Calculated properties

r2SCAN+rVV10 gives a freestanding (010)-oriented monoclinic HfO<sub>2</sub> (P21/c) thin film with a thickness of 7 cation layers (unpassivated) (remark: not checked against measurements) an average bond distance in metal layer 1 counting inward from the surface (mean of top and bottom) of 2.078 Å, an average bond distance in metal layer 2 counting inward from the surface (mean of top and bottom) of 2.128 Å, an average bond distance in metal layer 3 counting inward from the surface (mean of top and bottom) of 2.122 Å and an average bond distance in metal layer 4 counting inward from the surface (mean of top and bottom) of 2.125 Å.

r2SCAN+rVV10 gives a free-standing ZrO<sub>2</sub> slab (parent phase: antipolar orthorhombic Pbca, orientation: (100), cation layers: 6) (indices for (a, b, c) = (10.1, 5.3, 5.1) Å, 4 H<sub>2</sub>O(ads) per 27 Å² on each side) (remark: not checked against measurements) an average bond distance in metal layer 1 counting inward from the surface (mean of top and bottom) of 2.140 Å, an average bond distance in metal layer 2 counting inward from the surface (mean of top and bottom) of 2.151 Å and an average bond distance in metal layer 3 counting inward from the surface (mean of top and bottom) of 2.150 Å.

r2SCAN+rVV10 predicts that a free-standing (110) slab of nonpolar orthorhombic (Pbcn) Hf<sub>0.5</sub>Zr<sub>0.5</sub>O<sub>2</sub> with 4 cation layers (Miller indices referred to a 5.0 × 5.7 × 5.2 Å cell, alternating Hf and Zr planes, clean surface) (remark: not checked against measurements) has an average bond distance in metal layer 1 counting inward from the surface (mean of top and bottom) of 2.062 Å and an average bond distance in metal layer 2 counting inward from the surface (mean of top and bottom) of 2.087 Å.